First-principles data

r²SCAN run on CuAs₂O₆ (11-2) [C2/m, #12] finished: VBM depth below vacuum = 7.0 eV
r²SCAN run on inverse spinel nickel ferrite (013) [Imma, #74] (remark: may be polar) finished: surface energy per unit area = 1.6 J m-2
HSE06 run on VB₂O₄ [C2/c, #15] finished: mean atomic volume = 8 Å^3/atom
r²SCAN run on NiAs-type vanadium phosphide finished: crystal density = 4.86 g/cm³, atomisation energy per atom = 4.95 eV atom⁻¹, electronic density of states at the Fermi level N(EF) = 0.381 per eV per atom [measured: density 4.7 g/cm³ (hexagonal)]
HSE06 run on MgSnAsP [Cc, #9] finished: E_f = -0.4 eV atom⁻¹
derived from a search for surface states (r2SCAN) run on wurtzite-stannite copper zinc germanium sulfide [Pmn2₁, #31] finished: surface-to-bulk band gap ratio (semilocal DFT) = 98 %
r²SCAN run on KCu₃Te₂ [C2/m, #12] finished: crystal density = 5.70 g/cm³, E_hull (compound itself excluded from the hull) = 20 meV/atom, atomisation energy per atom = 3.24 eV atom⁻¹
r2SCAN+rVV10 run on perovskite holmium chromite finished: E_f = -3.3 eV atom⁻¹